DFT results

crystal & symmetry & system & method & length of lattice vector a [Å] & unit cell dimension c [Å] & average of the 4 shortest interatomic distances from the doping site [Å] & change in cell volume per atom [%] \\
\hline
Sn$_{2}$Si$_{6}$C$_{7}$Ge & P3m1, no. 156 & vanadium incorporated on the tin sublattice (site 1 of 2), 16.7% V doping & PBE & 3.265 & 22.24 & 1.995 & -1.391 \\